Calculations on the (Al$_{Si}$–S$_{O}$) defect complex in alpha-quartz SiO$_{2}$ (space group #154) (charge 0, spin 1/2, about C1 symmetry, nucleus: S with 1 Si at 2.12 Å and 1 Al at 2.33 Å, part of the defect and with the most spin) with DD-PBE0 on HSE06 geometries yield a ³³S nuclear quadrupole coupling constant of -40.2 MHz and a site spin magnetisation (Voronoi-cell integration) of 0.872 electrons. Calculations on the (S$_{N}$–V$_{Ga}$) defect complex in alpha-GaN (charge -1, spin 1/2, about C1 symmetry, nucleus: S with 3 Ga at 2.24 to 2.27 Å, part of the defect, 3.08 Å from the atom with the most spin) with HSE06 hybrid DFT yield a ³³S nuclear quadrupole coupling constant of 6.26 MHz, an electric field gradient asymmetry parameter of 0.13, a site spin magnetisation (Voronoi-cell integration) of 0.024 electrons, a s contribution to the site's PAW-sphere spin magnetisation of 0.003 electrons, a p-projected spin magnetization within the atom's PAW sphere of 0.015 electrons and a d-projected spin magnetization within the atom's PAW sphere of 0.001 electrons. Calculations on the (S$_{As}$–V$_{Ga}$) defect complex in cubic GaAs (charge 0, spin 1, about Cs symmetry, nucleus: S with 3 Ga at 2.37 Å, part of the defect, 4.01 Å from the atom with the most spin) with DD-PBE0 on HSE06 geometries (remark: the ground state is unsure) yield a ³³S nuclear quadrupole coupling constant of 19.0 MHz and a site spin magnetisation (Voronoi-cell integration) of 0.012 electrons. Calculations on the (S$_{N}$–Ti$_{Al}$) defect complex in 2H-AlN (charge +1, spin 1/2, about Cs symmetry, nucleus: S with 3 Al at 2.21 Å and 1 Ti at 2.36 Å, part of the defect, 2.36 Å from the atom with the most spin) with r2SCAN on HSE06 geometries yield a ³³S nuclear quadrupole coupling constant of 0.77 MHz and a site spin magnetisation (Voronoi-cell integration) of 0.028 electrons.